Within rev-vdW-DF2, BNB* dissociation to BN* + B* at the (211) surface of iridium is found to have a N-B distance in the transition state (breaking bond) of 2.36 Å, a magnitude of the transition state's imaginary frequency (rigid slab) of 229 cm-1, a net Bader charge on the adsorbate in the transition state of 0.12 e and a zero-point correction to the forward barrier of -0.03 eV.